First-principles data

ωB97X-D3(BJ) run on reactant complex of the gas-phase protolysis Pt(CH3)2CpF + HF → Pt(CH3)CpF2 + CH4, singlet finished: H–C separation for the bond created by the reaction = 3.95 angstrom, Mayer bond order (MBO) of the H–C bond created during the reaction = 0.00
ωB97X-D3(BJ) run on the product complex of the gas-phase protolysis Mo(CH2CHCH2)Cp(CO)2 + HBr → MoCpBr(CO)2 + CH3CHCH2, singlet finished: H–C separation for the bond created by the reaction = 1.10 angstrom, Mayer bond order (MBO) of the H–C bond created during the reaction = 0.96
ωB97X-D3(BJ) run on reactant complex of the gas-phase protolysis Rh(MeCp)(chd) + HCOOH → Rh(HCOO)(chd) + MeCpH, singlet; MeCpH: 1-methylcyclopentadiene, chd: 1,3-cyclohexadiene finished: H–C separation for the bond created by the reaction = 2.58 angstrom, Mayer bond order (MBO) of the H–C bond created during the reaction = 0.03
ωB97X-D3(BJ) run on transition state of the gas-phase protolysis Ir(cod)Cp + HI → Ir(cod)I + CpH, singlet path; cod: 1,5-cyclooctadiene finished: interatomic distance R(H-C) of the incipient bond = 1.17 angstrom, Mayer bond order between the bond-forming H and C atoms = 0.72
ωB97X-D3(BJ) run on gas-phase protolysis Pt(CH3)2(cod) + (CH3)3CNH2 → Pt((CH3)3CNH)(CH3)(cod) + CH4, cod: 1,5-cyclooctadiene finished: length of the new hydrogen–carbon bond in the second reaction product = 1.10 angstrom, Mayer bond order (MBO) of the newly formed H–C bond in the second product = 1.00
ωB97X-D3(BJ) run on the product complex of the gas-phase protolysis Ir(EtCp)(CO)2 + N2H4 → Ir(NH2NH)(CO)2 + EtCpH, singlet; EtCpH: 1-ethylcyclopentadiene finished: H–C separation for the bond created by the reaction = 1.11 angstrom, Mayer bond order (MBO) of the H–C bond created during the reaction = 0.90
ωB97X-D3(BJ) run on transition state of the gas-phase silylation Ni(CH2CHCH2)Cp + SiHCl3 → Ni(SiCl3)Cp + CH3CHCH2, singlet path finished: interatomic distance R(H-C) of the incipient bond = 1.69 angstrom, Mayer bond order between the bond-forming H and C atoms = 0.22
ωB97X-D3(BJ) run on product complex (PC) for AlH(CH3)2 + H2O2 → AlH(CH3)(OOH) + CH4 (protolysis, gas phase), singlet finished: H–C separation for the bond created by the reaction = 1.10 angstrom, Mayer bond order (MBO) of the H–C bond created during the reaction = 0.97
ωB97X-D3(BJ) run on reactant complex of the gas-phase protolysis Pt(CH3)CpCl2 + HCl → PtCpCl3 + CH4, singlet finished: H–C separation for the bond created by the reaction = 3.23 angstrom, Mayer bond order (MBO) of the H–C bond created during the reaction = 0.00
ωB97X-D3(BJ) run on transition state of the gas-phase protolysis NiCp2 + CH3C(O)OH → Ni(CH3C(O)O)Cp + CpH, triplet path finished: interatomic distance R(H-C) of the incipient bond = 1.37 angstrom, Mayer bond order between the bond-forming H and C atoms = 0.50
ωB97X-D3(BJ) run on transition state of the gas-phase protolysis Ru(EtCp)(dmpd) + HCOOH → Ru(HCOO)(dmpd) + EtCpH, singlet path; EtCpH: 1-ethylcyclopentadiene, dmpd: 2,4-dimethylpentadienyl finished: interatomic distance R(H-C) of the incipient bond = 1.14 angstrom, Mayer bond order between the bond-forming H and C atoms = 0.81
ωB97X-D3(BJ) run on transition state of the gas-phase protolysis Ru(C2H5)Cp(CO)2 + HBr → Ru(C2H5)Br(CO)2 + CpH, singlet path finished: interatomic distance R(H-C) of the incipient bond = 1.22 angstrom, Mayer bond order between the bond-forming H and C atoms = 0.61
ωB97X-D3(BJ) run on product complex of the gas-phase protolysis NiCp(NO) + CH3OH → Ni(CH3O)(NO) + CpH, singlet (remark: spin-contaminated) finished: H–C separation for the bond created by the reaction = 1.11 angstrom, Mayer bond order (MBO) of the H–C bond created during the reaction = 0.88